DFT results

According to r2SCAN, the (10-11) surface of Ti2PdCu2Zn2 (space group R-3m) (10.8 Å film) has a N(E) within ~0.2 eV of EF of 0.591 states/eV per atom, a degree of spin polarisation around EF of 12.35 % and a maximum spin magnetic moment on a single atom of 1.283 μB. At the PBEsol level, Na substituting for Sc (15-fold site) in Sc5Ge3 (space group P63/mcm) (1 in 20) shows a N(E) within ~0.4 eV of EF of 0.678 states/eV per atom. According to r2SCAN+SOC, rhombohedral Nb3Mo4 (space group R-3) has a N(E) within ~0.4 eV of EF of 0.596 states/eV per atom. According to r2SCAN, rhombohedral Hf2GaC (space group R-3m) has a unit-cell parameter a of 3.279 Å and a unit-cell parameter c of 20.78 Å. At the r2SCAN level, the (001) surface of RhBiSe (space group P213) (9.4 Å film) shows an IP of 4.7 eV. According to r2SCAN, monoclinic MoAl4 (space group Cm) has a N(E) within ~0.4 eV of EF of 0.326 states/eV per atom. According to PBEsol, Pb substituting for Mg in MgFe2 (space group Fd-3m) (1 in 8) has a N(E) within ~0.4 eV of EF of 0.988 states/eV per atom, a degree of spin polarisation around EF of -15.58 %, a net spin magnetisation per cell of 26.82 μB and a maximum spin magnetic moment on a single atom of 1.806 μB. According to PBEsol, a neutral Ni-on-Fe antisite (Ni_Fe) (next to 4 Fe, 4 Ni and 4 Pd) in tetragonal Fe3PtPdNi3 (space group P4mm) (32 atoms per supercell) has a N(E) within ~0.4 eV of EF of 1.062 states/eV per atom, a degree of spin polarisation around EF of -42.85 %, a net spin magnetisation per cell of 41.74 μB and a maximum spin magnetic moment on a single atom of 2.929 μB. According to HSE06, rhombohedral Ti2Mo5 (space group R-3m) has a N(E) within ~0.2 eV of EF of 0.638 states/eV per atom. According to r2SCAN+SOC, orthorhombic La2AlSi (space group Amm2) has an average volume per atom of 28 Å^3/atom. At the PBEsol level, Hf5Se4 (space group I4/m) shows a c33 of 171.0 GPa, a c44 of 70.99 GPa, a ν (Hill average) of 0.270, a speed of sound (longitudinal, polycrystalline) of 3.917 km s⁻¹, a transverse sound velocity vt of the polycrystalline aggregate of 2.198 km s⁻¹ and a Debye temperature (elastic) of 265.8 K. According to r2SCAN, monoclinic Cd3Zn3S2TeSe3 (space group Pm) has a formation enthalpy of -0.8 eV/atom. At the HISS level, NbSiSe (space group P4/nmm) shows a N(E) within ~0.4 eV of EF of 0.298 states/eV per atom. At the r2SCAN level, NbWGe4 (space group C2/m) shows a smallest interatomic separation of 2.709 Å. According to WC, K on the Y site (K_Y) in cubic yttrium hexaboride (space group Pm-3m) (substitution level 1/4) has a N(E) within ~0.4 eV of EF of 0.088 states/eV per atom. At the WC level, a neutral vacant Te site (Vac_Te) (next to 1 Ag, 2 Ge and 3 La) in monoclinic LaAgGeTe3 (space group P21/m) (24-atom cell, μi = μi(pure element)) (remark: doubtful: it includes the strain energy of another functional's geometry) shows a defect formation energy of 2.6 eV. According to r2SCAN+rVV10, Al on the Fe site (Al_Fe) (8-fold site) in hexagonal Fe5Ge3 (space group P63/mcm) (substitution level 1/20) has a N(E) within ~0.4 eV of EF of 0.591 states/eV per atom, a degree of spin polarisation around EF of -41.92 %, a net spin magnetisation per cell of 45.28 μB and a maximum spin magnetic moment on a single atom of 2.849 μB. At the HSE06 level, monoclinic SrMgCuF8 (space group Cm) shows a maximum spin magnetic moment on a single atom of 0.933 μB and a median energy of optical excitations of 3.122 eV. According to HSE06, Cs2IrClBr5 (space group I4mm) has a N(E) within ~0.4 eV of EF of 0.045 states/eV per atom, a degree of spin polarisation around EF of -67.82 % and a maximum spin magnetic moment on a single atom of 0.673 μB. At the BEEF-vdW level, In2GaS4 (space group P21/m) shows a formation enthalpy of -0.6 eV/atom. According to LDA, the (100) surface of SrInP (space group Pnma) (3.7 Å film) has an IP of 3.6 eV. According to PBE0, N on the O site (N_O) (site 5 of 7) in triclinic BaH2SiP4O14 (space group P-1) (with 7.14% nitrogen) (remark: doubtful) has a computed largest spacing between adjacent energy levels near the Fermi level of 4.685 eV. According to SevenNet-0 (machine-learned potential), Cd2Zn5HgS2Te6 (space group Amm2) has a B0 of 42 GPa. At the BEEF-vdW level, MnFe2F8 (space group I-42m) (remark: not the ground state; doubtful: the result may owe much to the strain of another method's geometry) shows a magnetization M of 1.4 μB/atom. At the HSE06 level, a neutral Y-on-Al antisite (Y_Al) in trigonal YSc4AlN6 (space group P3m1) (48 atoms per supercell) shows a computed largest spacing between adjacent energy levels near the Fermi level of 0.927 eV and a computed E_gap (HOMO-LUMO) of 0.927 eV. At the PET-OMat-S (machine-learned potential) level, a neutral In-on-Mg antisite (In_Mg) (site 2 of 2) in monoclinic SrMg6In6 (space group C2/m) (26-atom cell, μi = μi(pure element)) shows a defect formation energy of 0.1 eV. At the r2SCAN level, RuIr3O8 (space group R-3) shows a N(E) within ~0.4 eV of EF of 0.601 states/eV per atom. According to EAM (force field), MgPt5Ag2 (space group I4/mmm) (remark: without LO-TO splitting) has a highest Γ-point phonon frequency of 391 cm-1. According to rev-vdW-DF2, a (10-11)-oriented rhombohedral Pd2AuSi4 surface (space group R-3m) (10.0 Å slab) (remark: doubtful: it includes the strain energy of another functional's geometry) has a surface formation energy of 1.1 J/m². At the r2SCAN level, a (010)-oriented monoclinic In5Cl3I2 surface (space group C2/m) (7.2 Å slab) (remark: doubtful: the cell's symmetry or starting geometry may have kept it from a lower structure) shows an IP of 5.3 eV. According to PBEsol, tetragonal K2TiBrCl5 (space group I4mm) has a formation enthalpy of -1.8 eV/atom. According to vdW-DF2, a (311)-oriented surface of purple plague (gold dialuminide) (space group Fm-3m) (9.1 Å slab) (remark: doubtful: it includes the strain energy of another functional's geometry) has a surface formation energy of 1.0 J/m².